Calculated properties

SnSe₂(0001) on top of SrGd₂O₄(001) | r2SCAN+rVV10 | work of separation 0.458 J m⁻² | shortest distance across the interface 2.64 Å | interface dipole Δ 0.465 eV
Zn on ZnS(110) | r2SCAN with HSE06 band edges (remark: this method failed a lab check: a barrier's change between two contacts on one III–V crystal; this method failed a lab check: a barrier's change between two nitrides or other such compounds on Si or Ge) | Schottky barrier to the conduction band 1.30 eV | Schottky barrier to the valence band 2.05 eV
P63/mmc Mg(0001) on Pnma IrSi(010) | r2SCAN+rVV10 | work of separation 3.00 J m⁻² | shortest distance across the interface 2.57 Å | ΔΦ (film relative to the substrate) -1.16 eV
Cd(0001) on top of K₂Te(110), fit 2 | r2SCAN+rVV10 | shortest distance across the interface 2.94 Å | interface dipole Δ 1.03 eV
TiNBr/In2Se3-oct heterobilayer | r2SCAN+rVV10 with HSE06 band edges | conduction band offset Ec(top layer) − Ec(bottom layer) 0.0538 eV
LuN(100) on top of Sc₂O₃(100) | r2SCAN+rVV10 with HSE06 band edges | valence band offset Ev(film) − Ev(substrate) 2.87 eV | conduction band offset Ec(film) − Ec(substrate) -1.75 eV
CaF₂(111) on top of Y₃TaO₇(110) | r2SCAN+rVV10 | work of separation 1.46 J m⁻² | shortest distance across the interface 2.27 Å | interface dipole Δ -0.119 eV
tetragonal intermetallic NdPtAl₃ (I4mm) | DFT-PBEsol | E_f -0.8 eV atom⁻¹
hexagonal MoS₂(0001) on top of WS₂(0001) | r2SCAN+rVV10 | work of separation 0.352 J m⁻² | shortest distance across the interface 3.54 Å | interface dipole Δ 0.0375 eV
AuSn(101̄1) on top of CdTe(100) | r2SCAN+rVV10 (remark: this method failed a lab check: work of separation) | work of separation 0.823 J m⁻²
ZnSe(100) on top of Pb₂ZrTiO₆(110) [perovskite (100)] | r2SCAN+rVV10 with HSE06 band edges | valence band offset Ev(film) − Ev(substrate) 0.676 eV
GaN covered by AlTaO₄ | dielectric-dependent PBE0 (remark: a learned potential made the glass) | calculated gate dielectric bandgap 6.36 eV
cubic CdS(110) on top of Li₂S(110) | r2SCAN+rVV10 | work of separation 1.19 J m⁻² | shortest distance across the interface 2.42 Å | interface dipole Δ 0.958 eV
Au3Ru on amorphous Al2O3 | DFT-r2SCAN (remark: a learned potential made the glass; this method failed a lab check: effective work function on HfO₂) | effective work function (EWF) 4.93 eV
Mo0.5W0.5Se2 on HfS2 | r2SCAN+rVV10 with HSE06 band edges (remark: this method failed a lab check: barrier for holes) | valence band offset Ev(bottom layer) − Ev(top layer) -1.42 eV
Ca₂Al₂O₅(010) on top of SrSb₂O₆(101̄1) | r2SCAN+rVV10 with HSE06 band edges | valence band offset Ev(film) − Ev(substrate) 2.11 eV | conduction band offset Ec(film) − Ec(substrate) 2.55 eV
rhombohedral HfNF (R3̄m), partner: Cu(001) | DFT-r2SCAN | work of adhesion at the interface with Cu(001) calculated with the r2SCAN functional 0.17 J m⁻²
Mg5Al2Te8 (I-4m2) | DFT-HSE06 | calculated E_gap 2.3 eV
ML α-In₂Se₃ (tetrahedral In down) contacted by TaS₂ | r2SCAN+rVV10 | unrelaxed separation energy per unit area 0.260 J m⁻² | vertical distance between the monolayer and the surface 3.34 Å | contact work function 6.13 eV | vacuum level shift on adding the 2D layer 0.537 eV
RuAl(110) on top of GeSe(100) | r2SCAN+rVV10 | shortest distance across the interface 2.36 Å | interface dipole Δ 0.770 eV
TiTe₂(0001) on top of ScCl₃(0001) | r2SCAN+rVV10 | shortest distance across the interface 3.85 Å | interface dipole Δ 0.0896 eV
KBr(100) on top of K₂PdCl₄(001) | r2SCAN+rVV10 with HSE06 band edges | valence band offset Ev(film) − Ev(substrate) -0.160 eV | conduction band offset Ec(film) − Ec(substrate) 2.31 eV
Fe₂O₃(0001) on top of rhombohedral Al₂O₃(0001) | r2SCAN+rVV10 | work of separation 3.76 J m⁻² | shortest distance across the interface 1.99 Å | interface dipole Δ -1.83 eV
RbF(100) on top of Cu₃TaSe₄(100) | r2SCAN+rVV10 with HSE06 band edges | valence band offset Ev(film) − Ev(substrate) -2.95 eV | conduction band offset Ec(film) − Ec(substrate) 2.39 eV
Fm-3m CsF(110) on R3m CsGeI3(11-20) | r2SCAN+rVV10 with HSE06 band edges | valence band offset Ev(film) − Ev(substrate) -2.07 eV | conduction band offset Ec(film) − Ec(substrate) 4.20 eV
monoclinic thallium strontium yttrium oxide Tl₃Sr₂YO₈ (P2₁/m), partner: Pt(111) | a learned potential, on a structure that it relaxed and DFT didn't | Wad on Pt(111) (MLIP energies and geometry, not DFT-relaxed) 2.14 J m⁻² | Wad/W_coh with Pt(111) (MLIP energies and geometry, not DFT-relaxed) 0.49 | interface energy with Pt(111) from a machine-learned potential (structure relaxed with that potential, not DFT) 1.19 J m⁻²
NaLiSrSiO4 (I-4) | DFT-r2SCAN | bulk modulus B 91 GPa
BaF₂(111) on top of HfSe₃(001) | r2SCAN+rVV10 | work of separation 0.291 J m⁻² | shortest distance across the interface 3.24 Å | interface dipole Δ -0.0372 eV
amorphous TaTbO4 on 4H-SiC | r2SCAN with hybrid band edges (remark: a learned potential made the glass; 4f levels left out) | hole tunneling barrier 2.50 eV
F-43m BeTe(110) on P63mc CdS(11-20) | r2SCAN+rVV10 | work of separation 0.541 J m⁻² | shortest distance across the interface 2.02 Å | interface dipole Δ 0.0464 eV
P63/mmc Ti(10-10) on Pnma Rb2ZnCl4(011) | r2SCAN+rVV10 with HSE06 band edges (remark: this method failed a lab check: a barrier's change between two metals on one substrate) | Schottky barrier to the conduction band 0.693 eV | Schottky barrier to the valence band 5.27 eV
Im-3m Nb(111) on R-3m RbYS2(0001) | r2SCAN+rVV10 (remark: this method failed a lab check: work of separation) | work of separation 0.272 J m⁻²